Formula	Case	Theory	Remark	Result
gaseous ZrCp(NMe2)2	name: (cyclopentadienyl)bis(dimethylamido)zirconium	G0W0@ωB97X-D3(BJ)//ωB97X-D3(BJ)	not checked against measurements	electron binding energy of occupied level 13, numbered downward from the highest with degenerate levels taken together 14.9 eV; electron binding energy of occupied level 14, numbered downward from the highest with degenerate levels taken together 15.1 eV; electron binding energy of occupied level 15, numbered downward from the highest with degenerate levels taken together 15.3 eV; electron binding energy of occupied level 16, numbered downward from the highest with degenerate levels taken together 15.7 eV; electron binding energy of occupied level 17, numbered downward from the highest with degenerate levels taken together 17.4 eV; electron binding energy of occupied level 18, numbered downward from the highest with degenerate levels taken together 17.9 eV
gaseous RhI4	name: rhodium tetraiodide	G0W0@ωB97X-D3(BJ)//ωB97X-D3(BJ)	not checked against measurements	electron binding energy of occupied level 13, numbered downward from the highest with degenerate levels taken together 10.8 eV; electron binding energy of occupied level 14, numbered downward from the highest with degenerate levels taken together 11.1 eV; electron binding energy of occupied level 15, numbered downward from the highest with degenerate levels taken together 11.8 eV; electron binding energy of occupied level 16, numbered downward from the highest with degenerate levels taken together 12.1 eV; electron binding energy of occupied level 17, numbered downward from the highest with degenerate levels taken together 12.2 eV; electron binding energy of occupied level 18, numbered downward from the highest with degenerate levels taken together 12.3 eV
gaseous GeCl3(acac)	name: (acetylacetonato)trichlorogermane	G0W0@ωB97X-D3(BJ)//ωB97X-D3(BJ)	-	electron binding energy of occupied level 13, numbered downward from the highest with degenerate levels taken together 15.1 eV; electron binding energy of occupied level 14, numbered downward from the highest with degenerate levels taken together 15.7 eV; electron binding energy of occupied level 15, numbered downward from the highest with degenerate levels taken together 15.8 eV; electron binding energy of occupied level 16, numbered downward from the highest with degenerate levels taken together 16.2 eV; electron binding energy of occupied level 17, numbered downward from the highest with degenerate levels taken together 16.6 eV; electron binding energy of occupied level 18, numbered downward from the highest with degenerate levels taken together 17.4 eV
gaseous LaCl3(thf)	name: trichloro(tetrahydrofuran)lanthanum	G0W0@ωB97X-D3(BJ)//ωB97X-D3(BJ)	not checked against measurements	electron binding energy of occupied level 13, numbered downward from the highest with degenerate levels taken together 18.2 eV; electron binding energy of occupied level 14, numbered downward from the highest with degenerate levels taken together 18.5 eV; electron binding energy of occupied level 15, numbered downward from the highest with degenerate levels taken together 21.1 eV; electron binding energy of occupied level 16, numbered downward from the highest with degenerate levels taken together 21.2 eV; electron binding energy of occupied level 17, numbered downward from the highest with degenerate levels taken together 22.7 eV; electron binding energy of occupied level 18, numbered downward from the highest with degenerate levels taken together 23.3 eV
gaseous IrCp(cod)	name: (1,5-cyclooctadiene)(cyclopentadienyl)iridium	G0W0@ωB97X-D3(BJ)//ωB97X-D3(BJ)	not checked against measurements	electron binding energy of occupied level 13, numbered downward from the highest with degenerate levels taken together 14.1 eV; electron binding energy of occupied level 14, numbered downward from the highest with degenerate levels taken together 14.8 eV; electron binding energy of occupied level 15, numbered downward from the highest with degenerate levels taken together 15.2 eV; electron binding energy of occupied level 16, numbered downward from the highest with degenerate levels taken together 16.1 eV; electron binding energy of occupied level 17, numbered downward from the highest with degenerate levels taken together 16.7 eV; electron binding energy of occupied level 18, numbered downward from the highest with degenerate levels taken together 17.7 eV
gaseous NbCl5(OH2)	name: aquapentachloroniobium	G0W0@ωB97X-D3(BJ)//ωB97X-D3(BJ)	not checked against measurements	electron binding energy of occupied level 13, numbered downward from the highest with degenerate levels taken together 17.3 eV; electron binding energy of occupied level 14, numbered downward from the highest with degenerate levels taken together 20.9 eV; electron binding energy of occupied level 15, numbered downward from the highest with degenerate levels taken together 24.6 eV; electron binding energy of occupied level 16, numbered downward from the highest with degenerate levels taken together 25.3 eV; electron binding energy of occupied level 17, numbered downward from the highest with degenerate levels taken together 34.4 eV
gaseous Rh(EtCp)	name: (ethylcyclopentadienyl)rhodium	G0W0@ωB97X-D3(BJ)//ωB97X-D3(BJ)	not checked against measurements	electron binding energy of occupied level 13, numbered downward from the highest with degenerate levels taken together 13.0 eV; electron binding energy of occupied level 14, numbered downward from the highest with degenerate levels taken together 13.5 eV; electron binding energy of occupied level 15, numbered downward from the highest with degenerate levels taken together 14.4 eV; electron binding energy of occupied level 16, numbered downward from the highest with degenerate levels taken together 15.3 eV; electron binding energy of occupied level 17, numbered downward from the highest with degenerate levels taken together 16.5 eV; electron binding energy of occupied level 18, numbered downward from the highest with degenerate levels taken together 17.4 eV
gaseous Re(NMe2)	name: (dimethylamido)rhenium	G0W0@ωB97X-D3(BJ)//ωB97X-D3(BJ)	not checked against measurements	electron binding energy of occupied level 13, numbered downward from the highest with degenerate levels taken together 16.1 eV; electron binding energy of occupied level 14, numbered downward from the highest with degenerate levels taken together 20.3 eV; electron binding energy of occupied level 15, numbered downward from the highest with degenerate levels taken together 23.1 eV; electron binding energy of occupied level 16, numbered downward from the highest with degenerate levels taken together 27.6 eV
gaseous SiF2(OtBu)	name: (tert-butoxo)difluorosilicon	G0W0@ωB97X-D3(BJ)//ωB97X-D3(BJ)	not checked against measurements	electron binding energy of occupied level 13, numbered downward from the highest with degenerate levels taken together 16.0 eV; electron binding energy of occupied level 14, numbered downward from the highest with degenerate levels taken together 16.2 eV; electron binding energy of occupied level 15, numbered downward from the highest with degenerate levels taken together 16.3 eV; electron binding energy of occupied level 16, numbered downward from the highest with degenerate levels taken together 16.4 eV; electron binding energy of occupied level 17, numbered downward from the highest with degenerate levels taken together 16.6 eV; electron binding energy of occupied level 18, numbered downward from the highest with degenerate levels taken together 17.1 eV
gaseous tBu-amd	name: the neutral radical of the N,N'-di-tert-butylacetamidinato ligand	G0W0@ωB97X-D3(BJ)//ωB97X-D3(BJ)	not checked against measurements	electron binding energy of occupied level 13, numbered downward from the highest with degenerate levels taken together 13.8 eV; electron binding energy of occupied level 14, numbered downward from the highest with degenerate levels taken together 14.1 eV; electron binding energy of occupied level 15, numbered downward from the highest with degenerate levels taken together 14.2 eV; electron binding energy of occupied level 16, numbered downward from the highest with degenerate levels taken together 14.6 eV; electron binding energy of occupied level 17, numbered downward from the highest with degenerate levels taken together 14.9 eV; electron binding energy of occupied level 18, numbered downward from the highest with degenerate levels taken together 15.3 eV
gaseous CrS3	name: chromium trisulfide	G0W0@ωB97X-D3(BJ)//ωB97X-D3(BJ)	not checked against measurements; spin-contaminated	electron binding energy of occupied level 13, numbered downward from the highest with degenerate levels taken together 20.5 eV; electron binding energy of occupied level 14, numbered downward from the highest with degenerate levels taken together 21.1 eV; electron binding energy of occupied level 15, numbered downward from the highest with degenerate levels taken together 21.6 eV; electron binding energy of occupied level 16, numbered downward from the highest with degenerate levels taken together 22.1 eV
gaseous Al(NEtMe2)	name: (ethyldimethylamine)aluminium	G0W0@ωB97X-D3(BJ)//ωB97X-D3(BJ)	not checked against measurements	electron binding energy of occupied level 13, numbered downward from the highest with degenerate levels taken together 16.4 eV; electron binding energy of occupied level 14, numbered downward from the highest with degenerate levels taken together 17.0 eV; electron binding energy of occupied level 15, numbered downward from the highest with degenerate levels taken together 17.3 eV; electron binding energy of occupied level 16, numbered downward from the highest with degenerate levels taken together 20.1 eV; electron binding energy of occupied level 17, numbered downward from the highest with degenerate levels taken together 22.0 eV; electron binding energy of occupied level 18, numbered downward from the highest with degenerate levels taken together 23.7 eV